Computed values

At the r2SCAN on r2SCAN+rVV10 geometries level, a Cl atom (in Cl2Si; bonded to Si; accepting an H bond from O; Cl-Si 2.19 Å) of the adsorbed product of the step O-H* + O-SiCl3* → (O)2SiCl2* + HCl (earlier: SiCl4 binds at O-H and loses Cl as HCl) on hydroxylated α-Al2O3(0001), with 15.3 bridging OH per nm² (coverage 0.73 per nm²) (remark: the product may have lower forms) shows a Bader charge of Cl (ground state) of -0.75 e, a Bader charge of Cl (with the core hole, counting its charge) of 0.01 e and an adsorbate's gain of Bader electrons with the core hole (which overstates the charge transfer) of 0.20. According to r2SCAN on r2SCAN+rVV10 geometries, a Cl atom (bonded to Hf, and to Zn of the surface; one of 4 alike) of intact adsorbed HfCl4 on pristine wurtzite ZnO(101̄0) (at a coverage of 0.75/nm²) has a Bader charge of Cl (ground state) of -0.64 e, a Bader charge of Cl (with the core hole, counting its charge) of 0.04 e, an adsorbate's gain of Bader electrons with the core hole (which overstates the charge transfer) of 0.26 and a range of the initial-state Cl 2p3/2 shifts over the like atoms (highest less lowest) of 0.08 eV.